First-principles data

NaAcSe2 (R-3m) by r2SCAN+rVV10 => electric field gradient Vzz at Na 0.127 ×10²¹ V/m², asymmetry parameter of the electric field gradient at Na 0.00, magnitude of CQ(Na) 0.320 MHz, frequency of the uppermost Na NQR line 0.160 MHz, electric field gradient Vzz at Ac 7.69 ×10²¹ V/m², asymmetry parameter of the electric field gradient at Ac 0.00
TiZr₃Mg (C2/m) by r2SCAN meta-GGA => elastic constant C46 -2.7 GPa
ordered RuSb₁.₅As₀.₅ (Pm) by r2SCAN meta-GGA => As 4s PDOS per atom integrated over occupied states 1.7, DOS-weighted average of E − E_VBM over occupied As 4s states -11.02 eV, As 4p PDOS per atom integrated over occupied states 3.3, DOS-weighted average of E − E_VBM over occupied As 4p states -3.34 eV
Ti₅Ge₂Bi (I4/mcm) by r2SCAN meta-GGA => Drude plasma frequency 2.31 eV, RMS Fermi velocity 1.92 ×10⁵ m/s, ρλ 19.1 ×10⁻¹⁶ Ω m², lowest Drude plasma frequency 2.29 eV, largest principal plasma frequency 2.36 eV, resistivity scaling figure of merit ρλ for the best axis 18.1 ×10⁻¹⁶ Ω m²
IrRh₃Ni (P-1) by r2SCAN + SOC => magneto-crystalline anisotropy energy density K_MCA 0.70 MJ/m³, E_MCA 0.29 meV per magnetic atom, μ₀H_K 6.6 T, magnetic hardness parameter √(K/(μ₀M_s²)) 3.50, theoretical limit of the magnetic energy product (BH)_max 14 kJ/m³, total spin magnetisation (μ₀M_spin) 0.27 T
Mg2AuGa2 (C2/m) by r2SCAN meta-GGA => volume-normalised absorption cross-section of a small spherical particle in water over 400–700 nm 10 μm²/μm³, volume-normalised absorption cross-section of a small spherical particle in water over 700–1350 nm 3.8 μm²/μm³
Pb₃La₄ (I-43d) by r2SCAN meta-GGA => electric field gradient Vzz at La -4.26 ×10²¹ V/m², asymmetry parameter of the electric field gradient at La 0.00, magnitude of CQ(La) 21.2 MHz, frequency of the uppermost La NQR line 4.54 MHz, electric field gradient Vzz at Pb 13.7 ×10²¹ V/m², asymmetry parameter of the electric field gradient at Pb 0.00
In₈PtSc₂ (P4/mmm) by r2SCAN meta-GGA => dNN(Pt–In) 2.76 angstrom, shortest In–In distance 3.09 angstrom, dNN(Sc–In) 3.15 angstrom
Fe₂NbTi (P4/mmm) by r2SCAN meta-GGA => Ti 3d PDOS per atom integrated over occupied states 2.9, band center ε_3d − EF of occupied Ti states -1.97 eV, Nb 4d PDOS per atom integrated over occupied states 4.3, band center ε_4d − EF of occupied Nb states -2.69 eV, Fe 3d PDOS per atom integrated over occupied states 6.8, band center ε_3d − EF of occupied Fe states -2.09 eV
ScAgBaSe₂S (Cmcm) by r2SCAN meta-GGA => ΔE_hull 35 meV per atom, cohesive energy per atom 4.52 eV per atom, ρ_calc 5.42 g cm⁻³
MoErO₄Br (P-1) by r2SCAN meta-GGA => elastic constant C11 97.8 GPa, elastic constant C12 21.6 GPa, elastic constant C13 37.9 GPa, elastic constant C22 136 GPa, elastic constant C23 24.2 GPa, elastic constant C33 120 GPa
Zr4ZnSi (P4/mcc) by r2SCAN meta-GGA => real part of the dielectric constant at a wavelength of 633 nm -2.6, imaginary part of the dielectric constant at a wavelength of 633 nm 19